Calculated properties

1. barium rhodium silicide (BaRh₂Si₂) in Fddd: DFT (r2SCAN) reflectance at 450 nm 35 %, reflectance at 550 nm 37 %, reflectance at 633 nm 43 %, reflectance at 650 nm 45 %
2. magnesium rhodium silicide (Mg₃Rh₅Si₂) in P4/mbm: DFT (r2SCAN) reflectance at 450 nm 48 %, reflectance at 550 nm 54 %, reflectance at 633 nm 57 %, reflectance at 650 nm 58 %
3. intermetallic Mg₃Rh₃Bi in R3̄m: DFT (r2SCAN) reflectance at 450 nm 52 %, reflectance at 550 nm 61 %, reflectance at 633 nm 59 %, reflectance at 650 nm 58 %
4. intermetallic Ti₃Nb₂Mo in P2₁/m: DFT (r2SCAN) reflectance at 450 nm 52 %, reflectance at 550 nm 52 %, reflectance at 633 nm 59 %, reflectance at 650 nm 60 %